Calculated properties

compound  symmetry  system  method  remark  result
tetragonal PVO<sub>3</sub>  P4mm  at 5 GPa  DFT (PBEsol)  doubtful  mean density of states in a window of roughly ±0.2 eV centred on E<sub>F</sub> 0.393 states/eV per atom; highest spin moment of any atom 1.118 Bohr magnetons
ordered WS<sub>0.5</sub>Se<sub>1.5</sub>  -  two-dimensional (2D) nanosheet  HSE06 hybrid DFT  -  calculated bandgap energy 2.04 eV